DFT results

formula, symmetry, functional, result
MoRu3 intermetallic, No. 59, DFT (r2SCAN), worst-axis ρ0λ 11.9 ×10⁻¹⁶ Ω m²
titanium tin oxide Ti6Sn2O, No. 139, DFT (r2SCAN), worst-axis ρ0λ 47.6 ×10⁻¹⁶ Ω m²
zirconium palladium antimonide ZrPd5Sb, No. 123, DFT (r2SCAN), worst-axis ρ0λ 63.0 ×10⁻¹⁶ Ω m²
Sc2S3-type Yb2Se3, -, r²SCAN+rVV10, worst-axis ρ0λ 114 ×10⁻¹⁶ Ω m²
Y8CN3S3, R-3m, DFT (r2SCAN), worst-axis ρ0λ 31.6 ×10⁻¹⁶ Ω m²
lanthanum iron copper carbide La2FeCuC, No. 123, DFT (r2SCAN), worst-axis ρ0λ 33.2 ×10⁻¹⁶ Ω m²
Sc5MgIn2 intermetallic, No. 38, DFT (r2SCAN), worst-axis ρ0λ 39.7 ×10⁻¹⁶ Ω m²; degree of transport spin polarisation 6 %
La8IrAg2 intermetallic, No. 12, DFT (r2SCAN), worst-axis ρ0λ 31.9 ×10⁻¹⁶ Ω m²
Zr5Ru intermetallic, No. 123, DFT (r2SCAN), worst-axis ρ0λ 31.3 ×10⁻¹⁶ Ω m²
zirconium ruthenium gallium silicide Zr2Ru5GaSi2, No. 127, DFT (r2SCAN), worst-axis ρ0λ 55.1 ×10⁻¹⁶ Ω m²
YIrBN, P4/nmm, DFT (r2SCAN), worst-axis ρ0λ 39.0 ×10⁻¹⁶ Ω m²
La9In3C2, P-3m1, DFT (r2SCAN), worst-axis ρ0λ 44.6 ×10⁻¹⁶ Ω m²; degree of transport spin polarisation -4 %
La3Ga2 intermetallic, No. 127, DFT (r2SCAN), worst-axis ρ0λ 31.5 ×10⁻¹⁶ Ω m²
magnesium indium silicide Mg5In2Si2, No. 64, DFT (r2SCAN), worst-axis ρ0λ 40.0 ×10⁻¹⁶ Ω m²
AuZn8 intermetallic, No. 139, DFT (r2SCAN), worst-axis ρ0λ 8.77 ×10⁻¹⁶ Ω m²
ordered In0.5Ga0.5Sn3, No. 123, DFT (r2SCAN), worst-axis ρ0λ 8.58 ×10⁻¹⁶ Ω m²
lanthanum silicide La4Si7, No. 12, DFT (r2SCAN), worst-axis ρ0λ 46.9 ×10⁻¹⁶ Ω m²
Nb3Au2 intermetallic, No. 139, DFT (r2SCAN), worst-axis ρ0λ 17.0 ×10⁻¹⁶ Ω m²
Y2Co3CuGe4, P-4m2, DFT (r2SCAN), worst-axis ρ0λ 39.7 ×10⁻¹⁶ Ω m²
PrCu4Al8 intermetallic, No. 139, DFT (r2SCAN), worst-axis ρ0λ 19.2 ×10⁻¹⁶ Ω m²
VPd6Cu intermetallic, No. 123, DFT (r2SCAN), worst-axis ρ0λ 19.8 ×10⁻¹⁶ Ω m²
niobium carbide Nb3C2, No. 167, DFT (r2SCAN), worst-axis ρ0λ 18.5 ×10⁻¹⁶ Ω m²
sodium copper titanium telluride Na2Cu2TiTe4, No. 12, r²SCAN+rVV10, worst-axis ρ0λ 367 ×10⁻¹⁶ Ω m²
Mg8IrAu2, C2/m, DFT (r2SCAN), worst-axis ρ0λ 19.2 ×10⁻¹⁶ Ω m²
Hf3ZrNi2, Fmm2, DFT (r2SCAN), worst-axis ρ0λ 24.8 ×10⁻¹⁶ Ω m²
Mg8AgAu2 intermetallic, No. 71, DFT (r2SCAN), worst-axis ρ0λ 17.5 ×10⁻¹⁶ Ω m²
Ca2Ni3GaAs4, P-4m2, DFT (r2SCAN), worst-axis ρ0λ 42.8 ×10⁻¹⁶ Ω m²
Mg3NbCo8 intermetallic, No. 156, DFT (r2SCAN), worst-axis ρ0λ 13.1 ×10⁻¹⁶ Ω m²; degree of transport spin polarisation 9 %
Y3NiPt2Zn3, P-62m, DFT (r2SCAN), worst-axis ρ0λ 20.7 ×10⁻¹⁶ Ω m²
Hf4C3P, R-3m, DFT (r2SCAN), worst-axis ρ0λ 126 ×10⁻¹⁶ Ω m²
CaNb6Sn6 intermetallic, No. 191, DFT (r2SCAN), worst-axis ρ0λ 52.2 ×10⁻¹⁶ Ω m²
Cr2CAs, No. 166, DFT (r2SCAN), worst-axis ρ0λ 54.1 ×10⁻¹⁶ Ω m²